Relaxed structures from a DFT study of In on Mg's site in MgZnSe2 (P-4m2)

They can include metastable forms and reference structures, such as a clean host or a free molecule. Learned potentials proposed many of the starting structures, and made any amorphous part.

A periodic cell (InMg11Se24Zn12, charge +1), relaxed in r2SCAN+rVV10:
48
Lattice="-4.0806 -8.1612 -5.8158 4.0806 -8.1612 5.8158 -8.1612 4.0806 5.8158" pbc="T T T"
Zn -6.161 -6.134 -2.874
Se -2.036 -12.226 -1.511
Se -6.105 -8.165 -1.513
Se -2.025 -8.159 -1.496
Se -6.107 -4.084 -1.528
Se -2.035 -4.09 -1.517
Mg -4.082 -12.226 0.006
Mg -8.147 -8.165 0.009
Mg -4.071 -8.163 0.023
In -12.227 -4.084 0.009
Mg -8.106 -4.084 0.041
Mg -4.075 -4.094 0.009
Se -4.066 -10.204 1.543
Se 0.017 -10.201 1.543
Se -8.135 -6.129 1.533
Se -4.066 -6.123 1.532
Se 0.02 -6.119 1.544
Se -8.14 -2.031 1.525
Se -4.079 -2.047 1.521
Se 0.015 -14.244 1.565
Se 0.018 -2.079 1.565
Zn -2.026 -10.196 2.919
Zn -6.111 -10.147 2.894
Zn -10.129 -6.099 2.945
Zn -6.095 -6.113 2.918
Zn -2.033 -6.119 2.91
Zn -10.132 -2.057 2.943
Zn -6.11 -2.054 2.919
Zn -2.086 -2.034 2.934
Se -6.062 -12.243 4.273
Se -6.103 -8.151 4.305
Se -2.019 -8.156 4.292
Se 2.012 -8.158 4.27
Se -6.113 -4.082 4.3
Se -2.025 -4.076 4.287
Se -6.103 -0.013 4.301
Mg -4.057 -8.156 5.814
Mg -8.145 -8.124 5.8
Mg -8.135 -4.078 5.836
Mg -4.068 -4.077 5.806
Mg -8.146 -0.036 5.799
Mg -0.024 -8.157 5.854
Se -4.065 -6.114 7.339
Se 0 -6.105 7.347
Se -4.062 -2.046 7.345
Zn -6.094 -6.168 8.705
Zn -2.043 -6.176 8.712
Zn -6.091 -1.984 8.707

A periodic cell (InMg11Se24Zn12, charge -1), relaxed in r2SCAN+rVV10:
48
Lattice="-4.0806 -8.1612 -5.8158 4.0806 -8.1612 5.8158 -8.1612 4.0806 5.8158" pbc="T T T"
Zn -2.092 -10.23 -2.902
Zn -2.09 -6.025 -2.899
Zn -6.251 -6.047 -2.836
Se -2.012 -12.26 -1.507
Se -6.16 -8.142 -1.517
Se -2.032 -8.121 -1.55
Se -2.051 -4.038 -1.461
Se -6.198 -4.027 -1.434
Mg -4.074 -8.107 -0.059
Mg -4.062 -12.254 0.002
Mg -0.017 -8.153 0.012
Mg -8.348 -4.07 -0.026
Mg -4.112 -4.072 0.028
Mg -0.008 -4.119 0.037
In -11.206 -4.057 0.642
Se -3.998 -10.147 1.429
Se -8.172 -6.128 1.534
Se -4.061 -6.12 1.538
Se -8.195 -2.016 1.529
Se -4.128 -2.036 1.55
Se 0.051 -10.162 1.562
Se 0.047 -6.155 1.579
Se -0.136 -14.046 1.676
Se -0.153 -2.221 1.679
Zn -6.11 -10.167 2.706
Zn -2.017 -10.215 2.9
Zn -6.126 -6.141 2.894
Zn -2.012 -6.146 2.921
Zn -6.171 -2.012 2.907
Zn 2.083 -10.113 3.01
Zn 2.09 -6.225 3.02
Zn -2.166 -2.096 3.008
Se -5.975 -12.263 3.845
Se -6.114 -8.211 4.237
Se -1.959 -8.187 4.301
Se -6.154 -4.083 4.267
Se -6.167 0.042 4.269
Se 2.348 -8.176 4.434
Se -2.085 -4.143 4.367
Mg -4.058 -8.209 5.749
Mg 0.189 -8.225 5.734
Mg -8.132 -8.102 5.813
Mg -4.146 -4.105 5.837
Mg -4.129 0.034 5.793
Se 0.028 -6.194 7.244
Se -4.163 -6.189 7.268
Se -4.141 -2.015 7.274
Zn -2.066 -6.194 8.518

A periodic cell (InMg11Se24Zn12, atomic moments summing to 0.7 μB), relaxed in r2SCAN+rVV10 with forces of up to 0.12 eV/Å left:
48
Lattice="-4.0806 -8.1612 -5.8158 4.0806 -8.1612 5.8158 -8.1612 4.0806 5.8158" pbc="T T T"
Zn -2 -10.216 -2.849
Zn -6.133 -6.095 -2.842
Se -2.014 -12.275 -1.506
Se -6.114 -8.154 -1.495
Se -2.014 -8.15 -1.514
Se -6.103 -4.046 -1.479
Se -2.014 -4.041 -1.484
Mg -4.06 -12.254 0.005
Mg -8.157 -8.151 0.012
Mg 0.011 -8.159 0.014
Mg -4.053 -8.133 -0.005
In -12.186 -4.077 0.002
Mg -8.139 -4.063 0.032
Mg -4.056 -4.071 0.029
Se -4.029 -10.185 1.482
Se -0.004 -10.21 1.504
Se -8.16 -6.114 1.537
Se -4.074 -6.114 1.539
Se -0.02 -6.114 1.513
Se -8.155 -2.023 1.545
Se -4.066 -2.039 1.556
Se 0.016 -14.159 1.658
Se 0.003 -2.151 1.663
Zn -6.075 -10.171 2.842
Zn -2.024 -10.202 2.909
Zn -6.116 -6.115 2.915
Zn -2.038 -6.125 2.924
Zn -6.112 -2.039 2.926
Zn -2.064 -2.064 2.985
Zn -10.154 -2.005 2.97
Se -5.953 -12.243 4.151
Se 1.949 -8.168 4.192
Se -6.113 -8.17 4.276
Se -2.044 -8.169 4.296
Se -6.118 -4.081 4.303
Se -2.051 -4.115 4.344
Se -6.107 0.009 4.295
Mg -8.139 -8.164 5.811
Mg -4.084 -8.169 5.807
Mg -0.002 -8.191 5.812
Mg -4.096 -4.094 5.842
Mg -8.135 0.006 5.827
Se 0.058 -6.15 7.316
Se -4.069 -6.143 7.34
Se -4.074 -2.036 7.334
Zn -1.993 -6.161 8.666
Zn -6.125 -6.149 8.687
Zn -6.133 -2.022 8.684

A periodic cell (InMg11Se24Zn12, charge -1), relaxed in r2SCAN+rVV10:
48
Lattice="-4.0806 -8.1612 -5.8158 4.0806 -8.1612 5.8158 -8.1612 4.0806 5.8158" pbc="T T T"
Zn -6.077 -6.071 -2.914
Se -1.991 -12.357 -1.524
Se -6.054 -8.164 -1.54
Se -1.986 -8.182 -1.516
Se -6.189 -4.059 -1.485
Se -2.013 -3.993 -1.503
Mg -4.042 -12.268 -0.004
Mg -4.036 -8.193 0.003
Mg -8.109 -8.149 -0.045
Mg -8.317 -4.084 -0.034
Mg -4.095 -4.073 -0.023
In -1.124 0.012 0.702
Se -0.067 -10.275 1.416
Se -0.036 -6.085 1.399
Se -4.086 -10.234 1.527
Se -8.095 -6.125 1.509
Se -4.035 -6.126 1.49
Se -8.105 -2.057 1.528
Se -4.048 -2.057 1.516
Se 0.177 -14.125 1.677
Se 0.178 -2.197 1.651
Zn -2.035 -10.221 2.896
Zn -6.059 -6.136 2.88
Zn -1.998 -6.144 2.879
Zn -6.065 -2.063 2.889
Zn -1.966 -2.09 2.896
Zn -6.126 -10.331 2.955
Zn -10.05 -6.191 2.986
Zn -10.047 -1.992 3.009
Se 1.895 -8.181 3.884
Se -6.059 -8.193 4.234
Se -6.063 0.006 4.241
Se -1.991 -8.177 4.273
Se -6.081 -4.107 4.283
Se -2.01 -4.126 4.289
Se -6.373 -12.235 4.429
Mg -8.09 -8.244 5.749
Mg -8.096 0.059 5.748
Mg -4.036 -8.203 5.782
Mg 0.112 -8.14 5.772
Mg -8.118 -4.106 5.814
Mg -4.047 -4.112 5.809
Se -4.037 -6.172 7.286
Se -4.022 -2.031 7.265
Se -0.024 -6.093 7.38
Zn -6.149 -6.187 8.534
Zn -6.125 -2.02 8.531
Zn -2.055 -5.994 8.791

A periodic cell (InMg11Se24Zn12, charge -1), relaxed in r2SCAN+rVV10:
48
Lattice="-4.0806 -8.1612 -5.8158 4.0806 -8.1612 5.8158 -8.1612 4.0806 5.8158" pbc="T T T"
Zn -2.094 -10.237 -2.898
Zn -2.089 -6.032 -2.896
Zn -6.243 -6.042 -2.817
Se -2.024 -8.127 -1.558
Se -2 -12.259 -1.486
Se -6.162 -8.143 -1.504
Se -2.048 -4.051 -1.445
Se -6.211 -4.028 -1.412
Mg -4.063 -8.083 -0.068
Mg -4.056 -12.25 0.018
Mg -0.023 -8.165 0.026
Mg -8.403 -4.063 -0.045
Mg -4.116 -4.069 0.038
Mg -0.008 -4.142 0.062
In -11.31 -4.086 0.534
Se -3.964 -10.123 1.412
Se -8.191 -6.109 1.524
Se -8.223 -2.015 1.511
Se 0.067 -10.171 1.582
Se 0.064 -6.176 1.609
Se -4.06 -6.114 1.551
Se -4.131 -2.04 1.568
Se -0.131 -14.049 1.695
Se -0.161 -2.255 1.717
Zn -6.089 -10.133 2.655
Zn -2.009 -10.226 2.914
Zn -6.143 -6.122 2.885
Zn -2.007 -6.146 2.936
Zn -6.2 -2.004 2.893
Zn 2.111 -10.141 3.017
Zn 2.127 -6.212 3.041
Zn -2.174 -2.109 3.04
Se -5.945 -12.239 3.765
Se -6.115 -8.198 4.218
Se -1.939 -8.193 4.309
Se -6.171 -4.069 4.265
Se -6.189 0.052 4.258
Se 2.38 -8.189 4.447
Se -2.088 -4.155 4.396
Mg -4.058 -8.207 5.728
Mg 0.209 -8.238 5.751
Mg -8.113 -8.108 5.828
Mg -4.165 -4.097 5.837
Mg -4.149 0.055 5.78
Se 0.052 -6.202 7.242
Se -4.161 -6.191 7.255
Se -4.142 -1.996 7.258
Zn -2.054 -6.191 8.49

A periodic cell (InMg23Se48Zn24, charge +1), relaxed in r2SCAN+rVV10:
96
Lattice="0 8.1612 11.6317 8.1612 -12.2419 0 8.1612 12.2419 0" pbc="T T T"
Mg 4.091 -4.088 0
Mg 8.16 -4.078 0.003
Mg 12.229 -4.089 -0.001
Mg 4.125 0.001 0.034
Mg 8.16 0.002 0.004
Mg 12.196 0.002 0.033
Mg 4.091 4.089 0
Mg 8.161 4.08 0.004
Mg 12.23 4.09 0
Se 8.161 -6.123 1.529
Se 4.091 -2.047 1.526
Se 8.161 -2.039 1.527
Se 12.231 -2.046 1.525
Se 4.091 2.048 1.527
Se 8.161 2.042 1.529
Se 12.232 2.049 1.526
Se 4.081 6.121 1.529
Se 8.161 6.124 1.531
Se 12.242 6.122 1.53
Se 8.161 -10.165 1.553
Se 8.161 10.164 1.553
Zn 6.119 -6.119 2.904
Zn 10.204 -6.119 2.903
Zn 6.134 -2.041 2.92
Zn 10.188 -2.04 2.918
Zn 2.098 2.037 2.939
Zn 6.133 2.04 2.922
Zn 10.19 2.041 2.921
Zn 14.224 2.037 2.939
Zn 6.119 6.116 2.907
Zn 10.204 6.117 2.907
Zn 6.062 10.206 2.938
Zn 10.259 10.206 2.938
Se 6.117 -4.084 4.29
Se 10.204 -4.084 4.289
Se 2.038 -0.001 4.297
Se 6.117 -0.002 4.295
Se 10.204 -0.002 4.295
Se 14.283 -0.001 4.297
Se 2.037 4.081 4.286
Se 6.118 4.083 4.292
Se 10.202 4.083 4.292
Se 14.284 4.081 4.286
Se 6.125 8.164 4.286
Se 10.196 8.163 4.287
Mg 8.16 -4.08 5.802
Mg 4.087 0.004 5.826
Mg 8.161 0.011 5.811
Mg 12.233 0.004 5.826
Mg 4.08 4.08 5.816
Mg 8.159 4.082 5.816
Mg 12.239 4.08 5.816
Mg 4.078 8.162 5.812
Mg 8.16 8.163 5.822
Mg 12.241 8.162 5.812
Mg 8.159 12.244 5.831
Mg 8.16 16.314 5.813
Se 8.161 -6.118 7.337
Se 8.163 -2.042 7.336
Se 4.079 2.044 7.344
Se 8.161 2.04 7.341
Se 12.244 2.044 7.344
Se 4.082 6.125 7.344
Se 8.161 6.12 7.342
Se 12.24 6.125 7.344
Se 4.085 10.197 7.346
Se 8.162 10.202 7.344
Se 12.24 10.199 7.346
Se 8.162 14.287 7.345
Zn 6.125 -1.979 8.69
Zn 10.201 -1.98 8.69
Zn 6.122 2.053 8.715
Zn 10.201 2.052 8.713
Zn 2.038 6.066 8.691
Zn 6.126 6.116 8.726
Zn 10.196 6.115 8.726
Zn 14.283 6.067 8.691
Zn 6.127 10.206 8.73
Zn 10.197 10.206 8.729
Zn 6.12 14.273 8.718
Zn 10.203 14.273 8.719
Se 6.113 0.009 10.108
Se 10.21 0.009 10.108
Se 2.047 4.076 10.109
Se 6.124 4.08 10.106
Se 10.197 4.08 10.106
Se 14.273 4.076 10.108
Se 2.083 8.163 10.079
Se 6.121 8.161 10.102
Se 10.201 8.161 10.101
Se 14.24 8.165 10.08
Se 6.124 12.243 10.107
Se 10.198 12.243 10.107
Mg 8.161 0.041 11.601
In 0 8.16 11.629
Mg 8.159 16.282 11.601

A periodic cell (InMg23Se48Zn24, charge -1), relaxed in r2SCAN+rVV10:
96
Lattice="0 8.1612 11.6317 8.1612 -12.2419 0 8.1612 12.2419 0" pbc="T T T"
Mg 8.153 -4.055 0.004
Mg 12.253 -4.08 0.007
In 1.062 0.012 0.659
Se 8.176 -6.079 1.532
Se 4.07 -2.061 1.515
Se 8.152 -2.018 1.521
Se 12.215 -2.031 1.518
Se 8.163 2.031 1.506
Se 12.212 2.03 1.503
Se 4.076 2.054 1.516
Se 4.086 6.117 1.521
Se 8.183 6.087 1.525
Se 12.241 6.12 1.514
Se 8.043 -9.952 1.654
Se 8.033 9.974 1.661
Zn 6.122 -6.114 2.897
Zn 10.215 -6.106 2.923
Zn 6.101 -2.049 2.884
Zn 10.189 -2.025 2.895
Zn 6.116 2.04 2.866
Zn 10.194 2.048 2.884
Zn 2.012 2.091 2.91
Zn 14.18 2.103 2.949
Zn 6.134 6.111 2.898
Zn 10.217 6.112 2.922
Zn 10.168 10.148 2.905
Zn 6.017 10.14 2.986
Se 6.12 -4.079 4.283
Se 10.207 -4.061 4.294
Se 2.033 -0.011 4.276
Se 6.088 0.006 4.256
Se 10.187 0.02 4.276
Se 14.292 0.016 4.264
Se 2.058 4.11 4.322
Se 6.165 4.06 4.264
Se 10.207 4.074 4.303
Se 14.217 4.128 4.335
Se 10.229 8.125 4.333
Se 6.095 8.098 4.352
Mg 8.161 -4.083 5.812
Mg 4.067 -0.041 5.817
Mg 8.126 0.033 5.774
Mg 12.257 0.067 5.762
Mg 4.132 4.019 5.775
Mg 16.296 4.047 5.787
Mg 8.169 4.1 5.827
Mg 8.169 8.147 5.83
Mg 8.16 12.218 5.807
Mg 12.212 4.141 5.881
Mg 4.058 8.138 5.864
Mg 12.267 8.155 5.851
Se 4.171 10.272 7.246
Se 8.116 -6.157 7.281
Se 8.129 -2.001 7.272
Se 4.078 2.011 7.331
Se 8.164 2.051 7.336
Se 12.23 2.06 7.344
Se 4.169 6.033 7.279
Se 8.159 14.262 7.332
Se 8.187 6.121 7.374
Se 12.282 6.155 7.416
Se 8.193 10.189 7.353
Se 12.296 10.186 7.378
Zn 10.232 -1.99 8.53
Zn 2.057 6.056 8.536
Zn 6.118 2.032 8.713
Zn 10.197 2.036 8.736
Zn 6.129 6.133 8.744
Zn 6.134 10.19 8.72
Zn 10.243 10.18 8.73
Zn 6.119 14.291 8.716
Zn 10.2 14.279 8.724
Zn 6.182 -2.148 8.811
Zn 10.226 6.138 8.753
Zn 14.341 6.235 8.827
Se 2.18 8.156 9.677
Se 6.127 -0.004 10.084
Se 10.207 -0.028 10.071
Se 2.03 4.094 10.07
Se 6.12 4.071 10.103
Se 10.2 4.078 10.12
Se 14.274 4.084 10.09
Se 6.106 8.164 10.125
Se 10.268 8.163 10.146
Se 6.127 12.245 10.093
Se 10.216 12.234 10.101
Se 14.577 8.172 10.272
Mg 8.161 0.061 11.597
Mg 4.064 4.08 11.613
Mg 3.935 8.16 11.576
Mg 8.177 8.164 11.604
Mg 12.413 8.153 11.582
Mg 4.079 12.238 11.615
Mg 8.17 12.227 11.618
Mg 12.266 12.237 11.625
Mg 8.148 16.279 11.603

A periodic cell (InMg23Se48Zn24, atomic moments summing to 0.7 μB), relaxed in r2SCAN+rVV10:
96
Lattice="0 8.1612 11.6317 8.1612 -12.2419 0 8.1612 12.2419 0" pbc="T T T"
Mg 4.085 -4.081 0.001
Mg 12.253 -4.085 0.003
Mg 4.12 0.001 0.004
Mg 8.17 -0.004 0.008
Mg 12.219 -0.008 0.008
Mg 12.253 4.07 0
Se 8.168 -6.102 1.524
Se 4.075 -2.04 1.527
Se 8.163 -2.041 1.529
Se 12.252 -2.046 1.534
Se 4.078 2.039 1.527
Se 8.166 2.035 1.519
Se 12.256 2.036 1.529
Se 4.088 6.115 1.524
Se 8.169 6.092 1.519
Se 12.247 6.115 1.52
Se 8.17 -10.065 1.646
Se 8.164 10.071 1.644
Zn 6.125 -6.121 2.898
Zn 10.208 -6.117 2.901
Zn 6.121 -2.04 2.902
Zn 10.204 -2.041 2.904
Zn 6.129 2.033 2.895
Zn 10.206 2.03 2.891
Zn 6.131 6.111 2.899
Zn 10.207 6.109 2.9
Zn 2.077 2.072 2.96
Zn 14.26 2.067 2.954
Zn 6.094 10.175 2.965
Zn 10.236 10.176 2.959
Se 6.126 -4.081 4.278
Se 10.205 -4.079 4.283
Se 2.044 0.004 4.293
Se 6.126 0 4.282
Se 10.207 -0.001 4.284
Se 14.294 0.005 4.293
Se 2.07 4.113 4.324
Se 6.146 4.067 4.272
Se 10.2 4.065 4.271
Se 14.265 4.106 4.318
Se 6.112 8.126 4.317
Se 10.223 8.126 4.315
Mg 8.164 -4.084 5.805
Mg 4.086 0.014 5.807
Mg 8.165 0.005 5.808
Mg 12.25 0.025 5.802
Mg 0.004 4.08 5.815
Mg 4.123 4.063 5.81
Mg 8.172 4.08 5.814
Mg 12.217 4.073 5.815
Mg 4.072 8.145 5.822
Mg 8.169 8.148 5.826
Mg 12.261 8.146 5.821
Mg 8.169 12.237 5.827
Se 8.17 -6.122 7.337
Se 8.164 -2.04 7.329
Se 8.166 2.04 7.344
Se 4.125 6.09 7.321
Se 12.224 6.101 7.331
Se 4.12 10.222 7.296
Se 8.167 10.192 7.347
Se 12.225 10.212 7.309
Se 8.17 14.283 7.346
Se 4.088 2.037 7.351
Se 12.245 2.044 7.352
Se 8.166 6.111 7.354
Zn 6.099 -2.02 8.678
Zn 10.239 -2.009 8.652
Zn 6.128 2.037 8.731
Zn 10.203 2.038 8.729
Zn 2.079 6.082 8.663
Zn 6.133 6.117 8.74
Zn 10.203 6.117 8.729
Zn 14.27 6.082 8.683
Zn 6.128 10.196 8.725
Zn 10.207 10.194 8.723
Zn 6.129 14.278 8.728
Zn 10.207 14.278 8.733
Se 2.203 8.162 9.963
Se 14.161 8.153 9.994
Se 6.128 -0.012 10.1
Se 10.208 -0.014 10.096
Se 2.047 4.087 10.103
Se 6.127 4.075 10.113
Se 10.213 4.078 10.109
Se 14.291 4.078 10.105
Se 6.155 8.161 10.108
Se 10.191 8.157 10.107
Se 6.126 12.235 10.103
Se 10.215 12.231 10.104
Mg 8.168 0.026 11.621
Mg 8.169 4.088 11.63
In 0.03 8.165 11.62
Mg 4.085 12.239 11.626
Mg 8.17 12.228 11.621
Mg 8.169 16.293 11.629

A periodic cell (InMg11Se24Zn12, charge -1), relaxed in r2SCAN+rVV10:
48
Lattice="-4.0806 -8.1612 -5.8158 4.0806 -8.1612 5.8158 -8.1612 4.0806 5.8158" pbc="T T T"
Zn -2.099 -10.241 -2.896
Zn -2.094 -6.036 -2.902
Zn -6.258 -6.049 -2.811
Se -2.028 -8.128 -1.564
Se -2.012 -12.268 -1.493
Se -6.171 -8.157 -1.509
Se -2.053 -4.056 -1.444
Se -6.232 -4.032 -1.406
Mg -4.071 -8.1 -0.077
Mg -8.443 -4.076 -0.054
Mg -0.029 -8.171 0.021
Mg -4.13 -4.088 0.029
Mg -0.012 -4.136 0.058
In -11.37 -4.064 0.463
Se -3.965 -10.137 1.404
Se -8.214 -6.122 1.51
Se -4.076 -6.132 1.546
Se -8.231 -2.037 1.505
Se 0.065 -10.172 1.584
Se 0.051 -6.176 1.597
Se -4.139 -2.057 1.556
Se -0.145 -14.037 1.71
Se -0.157 -2.247 1.709
Zn -6.092 -10.152 2.649
Zn -2.013 -10.234 2.914
Zn -2.019 -6.154 2.93
Zn -6.165 -6.149 2.875
Zn -6.207 -2.036 2.888
Zn 2.112 -6.216 3.025
Zn -2.179 -2.118 3.022
Se -5.93 -12.275 3.719
Se -6.134 -8.224 4.215
Se -6.196 0.026 4.247
Se -1.951 -8.199 4.306
Se -6.177 -4.097 4.259
Se 2.385 -8.192 4.44
Se -2.092 -4.162 4.385
Mg 0.204 -8.263 5.732
Mg -4.073 -8.232 5.72
Mg -8.131 -8.111 5.831
Mg -4.166 -4.116 5.829
Mg 0.014 -4.109 5.833
Mg -4.158 0.036 5.772
Se -4.166 -6.214 7.244
Se 0.059 -6.235 7.223
Se -4.15 -2.015 7.255
Zn -2.053 -6.235 8.466
Zn -6.046 -6.07 8.829

A periodic cell (InMg11Se24Zn12, charge +1), relaxed in HSE06 with forces of up to 0.15 eV/Å left:
48
Lattice="-4.0806 -8.1612 -5.8158 4.0806 -8.1612 5.8158 -8.1612 4.0806 5.8158" pbc="T T T"
Zn -6.157 -6.132 -2.872
Se -2.036 -12.23 -1.509
Se -6.103 -8.165 -1.512
Se -2.026 -8.16 -1.501
Se -6.108 -4.084 -1.522
Se -2.033 -4.088 -1.514
Mg -4.082 -12.227 0.008
Mg -8.145 -8.165 0.009
Mg -4.068 -8.163 0.021
In -12.225 -4.079 0.005
Mg -8.111 -4.082 0.038
Mg -4.075 -4.094 0.009
Se 0.013 -14.263 1.546
Se -4.068 -10.202 1.539
Se 0.014 -10.2 1.541
Se -8.139 -6.127 1.528
Se -4.066 -6.123 1.53
Se 0.018 -6.119 1.54
Se 0.017 -2.059 1.545
Se -8.142 -2.033 1.524
Se -4.075 -2.046 1.519
Zn -2.029 -10.197 2.922
Zn -6.11 -10.149 2.895
Zn -10.133 -6.103 2.942
Zn -6.096 -6.114 2.919
Zn -2.033 -6.118 2.913
Zn -10.136 -2.055 2.939
Zn -6.107 -2.051 2.919
Zn -2.081 -2.035 2.936
Se -6.083 -12.243 4.29
Se -6.104 -8.154 4.309
Se -2.02 -8.157 4.297
Se 2.034 -8.159 4.289
Se -6.11 -4.08 4.303
Se -2.026 -4.076 4.293
Se -6.102 -0.007 4.304
Mg -4.057 -8.156 5.816
Mg -8.146 -8.126 5.801
Mg -8.136 -4.079 5.833
Mg -4.066 -4.078 5.81
Mg -8.146 -0.034 5.799
Mg -0.021 -8.158 5.852
Se -4.066 -6.114 7.339
Se 0.005 -6.108 7.344
Se -4.063 -2.046 7.345
Zn -6.096 -6.167 8.704
Zn -2.04 -6.17 8.711
Zn -6.094 -1.989 8.707

A periodic cell (InMg11Se24Zn12, charge -1), relaxed in HSE06:
48
Lattice="-4.0806 -8.1612 -5.8158 4.0806 -8.1612 5.8158 -8.1612 4.0806 5.8158" pbc="T T T"
Zn -2.092 -10.23 -2.902
Zn -2.09 -6.025 -2.899
Zn -6.251 -6.047 -2.834
Se -2.013 -12.261 -1.502
Se -6.159 -8.142 -1.511
Se -2.032 -8.121 -1.544
Se -2.051 -4.038 -1.456
Se -6.198 -4.026 -1.428
Mg -4.075 -8.107 -0.059
Mg -4.062 -12.254 0.002
Mg -0.016 -8.153 0.012
Mg -8.347 -4.071 -0.027
Mg -4.112 -4.072 0.028
Mg -0.007 -4.12 0.037
In -11.205 -4.057 0.642
Se -3.997 -10.147 1.424
Se -8.172 -6.128 1.529
Se -4.06 -6.121 1.533
Se -8.196 -2.017 1.524
Se -4.127 -2.037 1.544
Se 0.05 -10.162 1.558
Se 0.046 -6.155 1.574
Se -0.137 -14.046 1.672
Se -0.155 -2.221 1.674
Zn -6.109 -10.166 2.705
Zn -2.017 -10.215 2.902
Zn -6.125 -6.14 2.893
Zn -2.012 -6.145 2.923
Zn -6.171 -2.011 2.906
Zn 2.082 -10.113 3.01
Zn 2.089 -6.226 3.02
Zn -2.167 -2.096 3.01
Se -5.974 -12.263 3.85
Se -6.113 -8.21 4.241
Se -1.959 -8.187 4.306
Se -6.154 -4.082 4.271
Se -6.166 0.043 4.273
Se 2.348 -8.176 4.44
Se -2.084 -4.143 4.373
Mg -4.056 -8.209 5.749
Mg 0.188 -8.225 5.734
Mg -8.132 -8.102 5.813
Mg -4.145 -4.105 5.836
Mg -4.128 0.033 5.793
Se 0.029 -6.194 7.239
Se -4.164 -6.189 7.263
Se -4.142 -2.016 7.269
Zn -2.066 -6.193 8.517

A periodic cell (InMg11Se24Zn12, net moment 1 μB), relaxed in HSE06:
48
Lattice="-4.0806 -8.1612 -5.8158 4.0806 -8.1612 5.8158 -8.1612 4.0806 5.8158" pbc="T T T"
Zn -6.13 -6.094 -2.85
Zn -1.997 -10.222 -2.845
Se -2.011 -12.282 -1.497
Se -6.115 -8.155 -1.498
Se -2.013 -8.153 -1.512
Se -6.098 -4.049 -1.48
Se -2.005 -4.035 -1.481
Mg -4.062 -12.254 0.002
Mg -8.153 -8.151 0.013
Mg -4.056 -8.138 -0.009
In -12.22 -4.081 0.002
Mg -8.131 -4.066 0.032
Mg -4.05 -4.069 0.022
Se -4.04 -10.187 1.479
Se -0.007 -10.205 1.497
Se -8.158 -6.115 1.536
Se -4.074 -6.115 1.528
Se -0.018 -6.115 1.504
Se -8.153 -2.026 1.543
Se -4.062 -2.036 1.546
Se 0.024 -14.159 1.653
Se 0.013 -2.153 1.657
Zn -6.079 -10.177 2.855
Zn -2.03 -10.202 2.906
Zn -6.111 -6.116 2.914
Zn -2.037 -6.124 2.917
Zn -6.107 -2.038 2.922
Zn -2.057 -2.063 2.976
Zn -10.153 -2.004 2.973
Se -5.963 -12.242 4.179
Se 1.929 -8.167 4.188
Se -6.114 -8.169 4.282
Se -2.057 -8.167 4.296
Se -6.112 -4.079 4.304
Se -2.051 -4.112 4.342
Se -6.102 0.009 4.299
Mg -8.138 -8.163 5.816
Mg -4.086 -8.167 5.813
Mg -0.015 -8.185 5.808
Mg -8.146 -4.077 5.825
Mg -4.09 -4.092 5.842
Mg -8.13 0.007 5.828
Se -4.066 -6.139 7.34
Se 0.052 -6.148 7.313
Se -4.072 -2.035 7.333
Zn -1.994 -6.151 8.679
Zn -6.128 -6.146 8.684
Zn -6.133 -2.022 8.683

A periodic cell (InMg11Se24Zn12, charge +1), relaxed in DD-RSH-CAM with forces of up to 0.14 eV/Å left:
48
Lattice="-4.0806 -8.1612 -5.8158 4.0806 -8.1612 5.8158 -8.1612 4.0806 5.8158" pbc="T T T"
Zn -6.157 -6.131 -2.87
Se -2.036 -12.233 -1.492
Se -6.102 -8.165 -1.497
Se -2.026 -8.16 -1.486
Se -6.107 -4.083 -1.507
Se -2.033 -4.086 -1.498
Mg -4.082 -12.227 0.008
Mg -8.144 -8.166 0.009
Mg -4.068 -8.163 0.021
In -12.225 -4.079 0.006
Mg -8.109 -4.082 0.038
Mg -4.074 -4.094 0.01
Se 0.012 -14.259 1.533
Se -4.067 -10.202 1.523
Se 0.012 -10.199 1.526
Se -8.14 -6.127 1.513
Se -4.067 -6.123 1.515
Se 0.016 -6.12 1.525
Se 0.017 -2.063 1.532
Se -8.143 -2.033 1.509
Se -4.073 -2.045 1.504
Zn -2.03 -10.196 2.922
Zn -6.109 -10.149 2.893
Zn -10.133 -6.105 2.944
Zn -6.097 -6.114 2.919
Zn -2.034 -6.118 2.913
Zn -10.136 -2.053 2.941
Zn -6.107 -2.05 2.918
Zn -2.081 -2.037 2.938
Se -6.08 -12.243 4.303
Se -6.104 -8.155 4.324
Se -2.021 -8.156 4.311
Se 2.031 -8.159 4.302
Se -6.11 -4.08 4.318
Se -2.026 -4.078 4.309
Se -6.102 -0.006 4.319
Mg -4.057 -8.156 5.816
Mg -8.146 -8.124 5.802
Mg -8.136 -4.079 5.833
Mg -4.066 -4.078 5.81
Mg -8.146 -0.037 5.799
Mg -0.023 -8.158 5.851
Se -4.066 -6.115 7.324
Se 0.008 -6.109 7.328
Se -4.063 -2.046 7.329
Zn -6.097 -6.167 8.703
Zn -2.038 -6.17 8.709
Zn -6.095 -1.989 8.705

A periodic cell (InMg11Se24Zn12, charge -1), relaxed in DD-RSH-CAM:
48
Lattice="-4.0806 -8.1612 -5.8158 4.0806 -8.1612 5.8158 -8.1612 4.0806 5.8158" pbc="T T T"
Zn -2.08 -10.232 -2.903
Zn -2.084 -6.025 -2.899
Zn -6.257 -6.047 -2.831
Se -2.014 -12.264 -1.492
Se -6.161 -8.146 -1.494
Se -2.022 -8.123 -1.539
Se -6.195 -4.028 -1.407
Se -2.054 -4.033 -1.45
Mg -4.065 -8.103 -0.063
Mg -4.059 -12.255 0.004
Mg -0.016 -8.156 0.014
Mg -8.351 -4.069 -0.02
Mg -4.108 -4.073 0.029
Mg -0.015 -4.124 0.034
In -11.225 -4.056 0.641
Se -3.998 -10.143 1.404
Se 0.047 -10.168 1.541
Se -8.169 -6.125 1.512
Se -4.064 -6.121 1.523
Se -8.195 -2.016 1.507
Se -4.128 -2.032 1.525
Se 0.052 -6.155 1.557
Se -0.137 -14.035 1.66
Se -0.146 -2.229 1.659
Zn -6.106 -10.163 2.709
Zn -2.021 -10.217 2.904
Zn -6.129 -6.138 2.898
Zn -2.009 -6.139 2.922
Zn -6.172 -2.013 2.905
Zn 2.08 -10.106 3.007
Zn 2.093 -6.23 3.02
Zn -2.166 -2.097 3.006
Se -5.977 -12.264 3.871
Se -6.114 -8.209 4.259
Se -1.961 -8.183 4.319
Se -6.158 -4.08 4.289
Se -6.171 0.038 4.292
Se -2.083 -4.14 4.393
Se 2.357 -8.177 4.464
Mg -4.057 -8.21 5.747
Mg 0.19 -8.227 5.725
Mg -8.135 -8.098 5.808
Mg -4.148 -4.106 5.837
Mg -4.133 0.035 5.797
Se -4.166 -6.19 7.248
Se 0.026 -6.202 7.219
Se -4.139 -2.017 7.255
Zn -2.067 -6.199 8.521
